gas-phase dissociation SbMe2(NiPr2)⁺ → SbMe2 + NiPr2⁺ (rearranged); ωB97M-V//ωB97X-D3(BJ) (remark: not checked against measurements; the ion is at best metastable); reaction energy for dissociation at 0 K -0.22 eV
trigonal tantalum heminitride (P-3m1), suspended 0.44 nm diameter [10-10]-oriented nanowire, 6 atoms/cell, cell formula Ta4N2; r2SCAN (remark: not checked against measurements; magnetic here, unlike the bulk, perhaps spuriously); E − E_bulk per atom at 0 K 2.367 eV/atom; excess energy per unit nominal surface area at 0 K 3.11 J m⁻²
one S atom on a free-standing h-BN sheet, one layer thick, with a 21.8° tilt boundary of pentagonal and heptagonal rings containing B–B bonds, final site on arrival from beneath the relaxed defect, whose faces are inequivalent and one called upper; r²SCAN+rVV10; guest height above the sheet's central plane -1.94 Å; AIM atomic charge q(S) -1.23 e; μ_S (PAW sphere) 0.00 μB; distance from the guest S to the nearest B atom in the sheet 1.84 Å; maximum atomic displacement Δr_max within the membrane 1.58 Å; total spin magnetic moment 0.00 μB
hexagonal tantalum disilicide (P6222), one C atom captured by the Si monovacancy, C with 5 Si and 5 Ta neighbors; r2SCAN; partial charge on carbon from Bader analysis -1.21 e; Bader atomic volume of carbon 12.4 Å3
w-aluminium nitride, Mg-Ga pair (Mg_{Al}–Ga_{Al}), charge 0, spin 1/2, about Cs symmetry, nucleus: N with 3 Al at 1.84 to 1.88 Å and 1 Mg at 1.99 Å, 3.31 Å from the atom with the most spin, mean of 2 alike; DD-PBE0 on HSE06 geometries (remark: the sign means little, as η is near 1); ¹⁴N quadrupole coupling constant e²qQ/h 0.52 MHz
cubic trinickel silicide (Pm-3m), interstitial Cl, other low-energy Cl position, neighbors Ni ×6 and Si ×2, 1.24 Å to the nearest regular Ni lattice site, off-site host Ni; RPBE on rescaled r²SCAN geometries (remark: not checked against measurements; the small cell strains the interstitial, raising its energy); ΔE without ZPE vs. the lowest-energy r2SCAN site (Cl next to 6 Ni) -0.03 eV
monoclinic zirconium(IV) oxide, Mn substituting for Zr, spin state with total moment 4 μB for defect charge -1 and 5 μB for defect charge -2; r2SCAN (remark: the host also self-traps holes; such energies were too low in their lab check); vertical transition energy for radiative hole capture, initial charge state -2 1.16 eV; vertical excitation energy from the VBM to the defect level, initial charge state -1 3.75 eV
interstitial O near the interface of SiO2 on the polar faces of Al0.25Ga0.75N, 0.3 Å into the amorphous SiO2 from interface 2, the N face, (000-1), of Al0.25Ga0.75N against SiO2, bonded to 1 Ga + 1 O + 1 Si at charge +2, bonded to 1 Ga + 1 Si at charge -2; HSE06 (remark: one site in one model; the defect moves or rebonds away from this site; this method missed its lab check); Fermi level position above the Al0.25Ga0.75N VBM where the stable charge state changes between +1 and 0 0.09 eV; trap depth below the Al0.25Ga0.75N conduction band edge, +1/0 transition 3.62 eV; E(+1/0) − EV, with EV of amorphous SiO2 0.95 eV; E_CBM(a-SiO2) − ε(+1/0) 6.53 eV
(100) TiO2/ZrO2 SL (anatase), 3 and 1 cation planes in turn, stress-free, space group P21/m, the ideal anatase cell's axes, single domain at 0 K and fixed strain; r²SCAN+rVV10 with PBEsol's Born charges and ε∞ (remark: this method missed its lab check); secant permittivity along the layer normal between ±1 MV/cm 89.1; out-of-plane polarisation induced by a field of 1 MV/cm 7.80 μC cm⁻²; stored energy density U at 1 MV/cm along the stacking direction 3.95 J/cm³
cubic Al2Sc (Fd-3m), vacancy-O pair (V_{Al}–O_{i}); RPBE + defect scattering theory (remark: not checked against measurements); residual resistivity increase per at.% of defects, dilute limit 35.3 μΩ cm per at.%
N-decorated O vacancy near the interface of amorphous SiO2 on amorphous InGaZnO4, at a depth of 0.8 Å in amorphous InGaZnO4 from interface 1; HISS (remark: one site in one model; shallow levels aren't counted; includes a wider rearrangement of the stack; a more oxidized form may be more stable); preferred charge state for a Fermi level at the valence band top of amorphous InGaZnO4 5 e
clean Rh(111), band of the in-plane vibration of H bonded to three Rh (the higher in wavenumber of 2 such; 5 modes per cell) at the reacting site before the step SiH3* → SiH2* + H* (earlier: SiH4 dissociates at its bond to H), cell area 1.0 nm²; r²SCAN+rVV10 (remark: not checked against measurements; two H had left the Si atom beforehand, which the equation doesn't show); IR band intensity per simulation cell (electric field along the surface normal) 1.3 km/mol